DFT results

Formula, Symmetry, Functional, High-frequency dielectric constant ε∞ (r2SCAN), observed
KVMoO6, Cm, r2SCAN meta-GGA, 4.00, -
Rb3MgTiBr9, P6_322, r2SCAN meta-GGA, 3.43, -
delafossite CuScO2, R-3m, r2SCAN meta-GGA, 5.50, -
MgBeS2, Pna2_1, r2SCAN meta-GGA, 4.34, -
Be2B2O5, C2, r2SCAN meta-GGA, 2.94, -
GaSnSbO6, P42nm, r2SCAN meta-GGA, 4.08, -
FeSi2, Cmce, r2SCAN meta-GGA, 21.00, electronic permittivity 27.6 (298 K)
GaAl3Sb4, P-43m, r2SCAN meta-GGA, 11.19, -